{"formula": "corundum (Al2O3)", "case": "F_O-Hf_Al associate, ground-state configuration in each charge state", "xc": "HSE06", "remark": "its two charges lie on unlike sites or axes; not checked against measurements", "transition level above valence band (0/-1) [eV]": 6.64, "pressure coefficient of the transition level's height above the valence band (0/-1) [meV/GPa]": -18, "pressure coefficient of the transition level's depth below the conduction band (0/-1) [meV/GPa]": 70}
{"formula": "A-La2O3", "case": "Si_La defect, net magnetization 1 μB (q = 0), 0 μB (q = -1), metastable geometry for q = 0", "xc": "HSE06", "remark": "one charge is never the lowest (negative U)", "transition level above valence band (0/-1) [eV]": 3.59, "transition level below conduction band (0/-1) [eV]": 1.65}